Computed values

hexagonal Ba2IrO6 in P6_3mc, No. 186, neutral Ba monovacancy (VBa) (site 1 of 2), 54-atom cell, from the pure elements | PET-OMAD-S (machine-learned potential) | formation energy E_f 8.37 eV
orthorhombic SrBaCaNSb in Pmmm, No. 47 | PET-OMat-S (machine-learned potential) | G_Hill 35.00 GPa | E_VRH 83.25 GPa | excess enthalpy over a mechanical mixture of P4/mmm SrCa2NSb and P4/mmm SrBa2NSb 35.48 meV/atom | ν_VRH 0.189 | aggregate compressional wave velocity V_P 4.455 km/s | aggregate shear-wave velocity V_S 2.758 km/s
2H-Au, substitutional Cu impurity (CuAu), 1 in 36 | r2SCAN meta-GGA (remark: doubtful) | substitution energy E_sub -0.02 eV
trigonal Pt4SSe5Te2 in P3m1, No. 156, As replacing Se (AsSe) (site 1 of 5), 1 in 15 | HSE03 | electronic density of states near the Fermi level (within about 0.4 eV) 0.194 states/eV per atom
tetragonal PtTe in P4_2/mmc, No. 131 | DFT (PBEsol) | electronic density of states near the Fermi level (within about 0.2 eV) 0.117 states/eV per atom
trigonal Zr4V2C3N3 in P3m1, No. 156, Co replacing vanadium (Co_V) (next to 6 N), 1 in 6 | r2SCAN+rVV10 (remark: doubtful) | net μ_spin per cell 5.346 μ_B
tetragonal In3Ga3Al2P8 in P-4, No. 81, neutral P-on-Ga antisite defect (PGa) (site 2 of 2), 32-atom cell, from the pure elements | MACE-MPA-0 (machine-learned potential) | formation energy E_f 2.13 eV
L12 Fe3Pt in Pm-3m, Co substituting for Pt, 1 in 8 | HSE12s | electronic density of states near the Fermi level (within about 0.4 eV) 0.381 states/eV per atom | electron spin polarization in an energy window around E_F -42.84 % | net μ_spin per cell 81.12 μ_B | max. atomic spin moment m_s 3.429 μ_B
AgRhGeS4 in Imma, neutral Rh vacancy, 28-atom cell | r2SCAN meta-GGA | average outward relaxation of the first-neighbor shell around the defect 0.103 Å | largest displacement magnitude among host-lattice atoms 0.138 Å
trigonal Pt2Ag in P3, No. 143, neutral Ag monovacancy (VAg) (next to 5 Ag and 7 Pt), 36-atom cell | r2SCAN meta-GGA | average outward relaxation of the first-neighbor shell around the defect -0.053 Å | largest displacement magnitude among host-lattice atoms 0.087 Å
RhBr3, Te replacing Br (TeBr) in a sheet, 1 in 24 | HISS (remark: doubtful) | electron affinity χ 5.18 eV
monoclinic Rb2TcBr2I4 in C2/m, No. 12 | rVV10 (remark: doubtful: it includes the strain energy of another functional's geometry) | ΔH_f -1.11 eV/atom